With PET-OMat-S (machine-learned potential), we obtain for tetragonal chromium manganese aluminum nitride CrMn2AlN (P4/mmm, tetragonal) a volume of 11.0 Å3/atom.